We ran r²SCAN on La2RhSn6 (space group Amm2) and found that its principal EFG component V_zz at the Rh site is -3.80 ×10²¹ V/m² and its Rh-site field-gradient asymmetry parameter is 0.08. When MnCu6Al (space group P-6m2) is calculated with r²SCAN, the product of resistivity and electron mean free path along the least favourable axis is 18.8 ×10⁻¹⁶ Ω m². When Ni2Cu3Al3 (space group P-62m) is calculated with r²SCAN, the plasma frequency is 5.70 eV, the root-mean-square Fermi velocity is 7.37 ×10⁵ m/s, the ρ_0λ product is 11.7 ×10⁻¹⁶ Ω m², the ħω_p,min is 5.68 eV, the maximum plasma frequency is 5.75 eV and the resistivity × MFP along the best axis is 9.70 ×10⁻¹⁶ Ω m². When C2H6O2S (space group Cmcm) is calculated with r²SCAN+rVV10, the splitting of the top two valence bands is 0.29 eV. We ran r²SCAN on W2Fe3P (space group P6_3/mmc) and found that its NN Fe–Fe separation is 2.35 angstrom, its nearest-neighbour Fe–P distance is 2.36 angstrom and its nearest-neighbour W–Fe distance is 2.74 angstrom. We ran r²SCAN on ordered Cs0.75K0.25Au (space group Pmmm) and found that its n(Cs 5p) per atom summed over filled states is 6.0, its band center ε_5p − E_VBM of occupied Cs states is -8.88 eV, its n(K 3p) per atom summed over filled states is 6.0, its band center ε_3p − E_VBM of occupied K states is -14.25 eV, its n(Au 5d) per atom summed over filled states is 9.9 and its band center ε_5d − E_VBM of occupied Au states is -2.51 eV. When BaWO4 (space group Cmcm) is calculated with HSE06, the calculated energy gap is 3.48 eV. We ran r²SCAN on CuFe2InSe4 (space group I-42m) and found that its magnetic moment is 0.00 Bohr magnetons per atom.